Computed values

## (11-20)-oriented BaPdGe₂ surface (#166), 6.4 Å film
r2SCAN results
remark: doubtful
density of states within about 0.2 eV of the Fermi level: 0.500 states/eV per atom

## Cr₄Ru, slab cut parallel to the (100) plane, about 10 Å thick ({210} on the underlying cubic axes), with Ta for the outermost Cr
r2SCAN results
remark: doubtful
density of states within about 0.2 eV of the Fermi level: 0.592 states/eV per atom
spin polarisation near the Fermi level: -18.37 %
largest spin moment on one atom: 2.906 μB

## (001)-oriented Zr₄N₅ surface (#12), 6.8 Å film
r2SCAN results
density of states within about 0.2 eV of the Fermi level: 0.244 states/eV per atom

## (110)-oriented Ta₄Ru surface (#87), 5.1 Å film
HSE06 results
density of states within about 0.2 eV of the Fermi level: 1.159 states/eV per atom

## (110)-oriented Ba₆Mg₂In surface (#69), 11.2 Å film
r2SCAN+SOC results
density of states within about 0.2 eV of the Fermi level: 0.981 states/eV per atom

## (100)-oriented MgAg₃ZnGa surface (#11), 22.2 Å film
HSE06 results
density of states within about 0.2 eV of the Fermi level: 0.286 states/eV per atom

## (101)-oriented Zr₄VN₄ surface (#87), 7.6 Å film
PBEsol results
density of states within about 0.2 eV of the Fermi level: 0.722 states/eV per atom

## (100)-oriented NbSe₄ surface (#124), 11.8 Å film
PBEsol results
density of states within about 0.2 eV of the Fermi level: 0.435 states/eV per atom

## (101)-oriented CsCo₂P₂ surface (#139), 14.1 Å film
PBEsol results
density of states within about 0.2 eV of the Fermi level: 0.426 states/eV per atom
spin polarisation near the Fermi level: -6.18 %
largest spin moment on one atom: 0.521 μB

## YPd₂Sn, slab cut parallel to the (110) plane, about 7 Å thick, with Ni for the outermost Pd
rev-vdW-DF2 results
density of states within about 0.2 eV of the Fermi level: 0.524 states/eV per atom

## (100)-oriented VSiSb surface (#129), 5.3 Å film
r2SCAN+rVV10 results
remark: doubtful
density of states within about 0.2 eV of the Fermi level: 0.353 states/eV per atom

## LaRuPdSi₂ (#119)
PBEsol results
density of states within about 0.2 eV of the Fermi level: 0.527 states/eV per atom
shear modulus (Hill average): 83.75 GPa
Young's modulus (Hill average): 209.4 GPa
elastic constant C11: 238.2 GPa
elastic constant C12: 118.0 GPa
elastic constant C13: 91.63 GPa

## (110)-oriented Zr₅Se₄ surface (#87), 21.9 Å film
PBEsol results
density of states within about 0.2 eV of the Fermi level: 0.570 states/eV per atom

## CdI2-type TiTe₂, nanosheet, 1 layer
r2SCAN+rVV10 results
density of states within about 0.2 eV of the Fermi level: 0.421 states/eV per atom

## (100)-oriented BaPt₂As₂ surface (#139), 8.9 Å film
HSEsol results
remark: doubtful
density of states within about 0.2 eV of the Fermi level: 0.210 states/eV per atom

## Fe4Co3 (R-3m), (0001) surface, 5.7 Å film
r2SCAN results
density of states within about 0.2 eV of the Fermi level: 0.337 states/eV per atom
largest spin moment on one atom: 3.245 μB

## AuGa2 (Fm-3m), (111) surface, 14.0 Å film
r2SCAN+rVV10 results
density of states within about 0.2 eV of the Fermi level: 0.376 states/eV per atom

## CoPdSb2 (P-3m1)
HSE06 results
density of states within about 0.2 eV of the Fermi level: 0.417 states/eV per atom
mean Fermi velocity: 7.282 10⁵ m/s

## (010)-oriented Y₂IrSi surface (#38), 6.2 Å film
PBEsol results
density of states within about 0.2 eV of the Fermi level: 0.805 states/eV per atom

## (001)-oriented Ba₂InO₄ surface (#139), 6.6 Å film
SG4 results
density of states within about 0.2 eV of the Fermi level: 1.475 states/eV per atom

## MoMnFeGa (#216)
r2SCAN results
density of states within about 0.2 eV of the Fermi level: 0.186 states/eV per atom
mean Fermi velocity: 2.982 10⁵ m/s
shear modulus (Hill average): 129.2 GPa
Young's modulus (Hill average): 331.4 GPa
elastic constant C11: 406.4 GPa
elastic constant C12: 178.2 GPa

## (100)-oriented Ni₄Cu₃ surface (#139), 6.2 Å film
HSE06 results
density of states within about 0.2 eV of the Fermi level: 0.254 states/eV per atom
spin polarisation near the Fermi level: -12.61 %
largest spin moment on one atom: 1.104 μB

## Hf2NbMoC4 (R3m)
r2SCAN results
density of states within about 0.2 eV of the Fermi level: 0.301 states/eV per atom

## (010)-oriented V₃C₂ surface (#63), 18.6 Å film
HSE06 results
density of states within about 0.2 eV of the Fermi level: 0.357 states/eV per atom